We ran DFT-LDA on the Pb1 S1 Se2 Sn2 (110) surface in #139 (8.9 Å thick film) and found that its ionization potential is 4.33 eV. When Ca2 Li1 Pt1 in #8 is calculated with PET-OMat-S (machine-learned potential), the atomic volume is 27.7 A^3/atom. We ran HSE on Nb9 Ta7 in #221 and found that its electronic density of states near the Fermi level (within about 0.4 eV) is 1.139 states/eV per atom. When the Cd2 S1 Te4 Zn3 (112̄0) surface in #160 (4.3 Å thick film) is calculated with r²SCAN, the ionization potential is 5.81 eV. When Fe1 Ni2 Pt1 in #6 is calculated with r²SCAN+rVV10, the total magnetic moment per atom is 1.25 μB per atom. We ran r²SCAN on Ag1 In2 Na1 Te4 in #82 and found that its lattice parameter a is 6.757 Å and its unit cell dimension c is 12.68 Å. We ran HSEsol on a sheet of S4 Te1 Zr1 and found that its ionization potential is 6.48 eV. We ran r²SCAN on Ag3 Co2 Cu3 in #166 and found that its electronic density of states near the Fermi level (within about 0.4 eV) is 0.454 states/eV per atom, its spin polarization P close to the Fermi level is -40.97 % and its maximum local spin moment is 2.020 Bohr magnetons. We ran HSE on the Ga3 Pd1 Sc4 (110) surface in #123 (11.7 Å thick film) and found that its electronic density of states near the Fermi level (within about 0.2 eV) is 0.459 states/eV per atom. When Au at the Pd position (next to 4 Ag, 2 La and 6 Pd) in Ag2 La1 Pd5 in #12 (1 of 20 replaced) is calculated with HISS (remark: doubtful: the average over energy may be far from the value at the Fermi level itself, and can even change the other way), the electronic density of states near the Fermi level (within about 0.4 eV) is 0.161 states/eV per atom. When the (010) surface of Pt5Cu in Cmmm (5.8 Å film) is calculated with GGA-PBEsol, the surface energy γ is 2.14 J/m². When the Al2 Ca1 Te4 (100) surface in #125 (8.0 Å thick film) is calculated with GAM, the calculated min. direct gap is 1.847 eV. We ran GGA-PBEsol on the Al1 Co1 Y2 (110) surface in #123 (7.2 Å thick film) and found that its total magnetic moment per atom is 0.07 μB per atom. When O4 Pd1 Sr2 in #55 is calculated with r²SCAN, the formation energy from the elements is -1.99 eV per atom. We ran HSE on Zr at the Lu position in Cs1 Lu1 Te2 in #194 (1 of 8 replaced) and found that its calculated largest energy gap near the Fermi level is 1.195 eV, its calculated energy gap between occupied and unoccupied states is 0.000 eV, its M_tot per cell is 1 Bohr magnetons and its maximum local spin moment is 0.550 Bohr magnetons. We ran HSE on the Bi2 Pd1 (110) surface in #225 (14.3 Å thick film) (remark: doubtful) and found that its electronic density of states near the Fermi level (within about 0.2 eV) is 0.469 states/eV per atom. When Ni3 P4 Pd1 Zr3 in #6 is calculated with HSE (remark: doubtful: it includes the strain energy of another functional's geometry), the formation energy from the elements is -1.13 eV per atom. When As at the Bi position in Ba1 Bi1 P2 Pd4 in #123 (1 of 4 replaced) is calculated with rMS-RPBEl (remark: doubtful: it includes the strain energy of another functional's geometry), the substitution energy E_sub is -0.17 eV. We ran GGA-PBEsol on the Fe1 Ga1 Rh1 Ru1 (110) surface in #216 (8.4 Å thick film) and found that its work function φ is 4.82 eV. We ran HISS on Al2 Co1 Hf1 in #63 and found that its electronic density of states near the Fermi level (within about 0.2 eV) is 0.327 states/eV per atom. We ran GGA-PBEsol on a (110) film of CoPt2Cu (about 8 Å thick, with Rh for the outermost Co) and found that its electronic density of states near the Fermi level (within about 0.2 eV) is 1.163 states/eV per atom, its spin polarization P close to the Fermi level is -44.71 % and its maximum local spin moment is 2.065 Bohr magnetons. When Co5 Pt2 in #12 is calculated with HSE, the total magnetic moment per atom is 1.54 μB per atom. We ran DFT-LDA on the Co2 Pt1 (100) surface in #62 (7.7 Å thick film) and found that its calculated E_g is 0.00 eV. We ran r²SCAN on Ga1 La2 Ni2 in #65 and found that its lattice parameter a is 3.949 Å, its lattice constant b is 13.93 Å, its unit cell dimension c is 3.910 Å, its crystal density is 7.176 g/cm3, its mean NN distance is 2.710 Å and its shortest nearest-neighbor distance is 2.478 Å.